Calculated properties

r²SCAN predicts that RhMn3La2P4 (space group P-4m2, no. 115) has an energy of the cheapest swap of two unlike atoms of -0.25 eV.
PBEsol gives Al2Ac (space group P6/mmm, no. 191) (elements: metals) (remark: another defect is cheaper) an energy of the cheapest swap of two unlike atoms of 3.47 eV.
r²SCAN+rVV10 predicts that CdSmRaPSe2 (space group Cmcm, no. 63) (elements: metals) has an energy of the cheapest swap of two unlike atoms of 2.38 eV.
r²SCAN+rVV10 predicts that W3TeSe5 (space group Cmc2_1, no. 36) has an energy of the cheapest swap of two unlike atoms of 8.06 eV.
r²SCAN gives Al3V12C8 (space group P6_3/mcm, no. 193) an energy of the cheapest swap of two unlike atoms of 2.58 eV.
r²SCAN gives CoFeSb (space group F-43m, no. 216) (elements: metals) an energy of the cheapest swap of two unlike atoms of 1.01 eV.
r²SCAN gives Ru2LaGe2 (space group I4/mmm, no. 139) (elements: metals) an energy of the cheapest swap of two unlike atoms of 3.48 eV.
r²SCAN+rVV10 gives Ti3KSb5 (space group P6/mmm, no. 191) (elements: metals) an energy of the cheapest swap of two unlike atoms of 1.66 eV.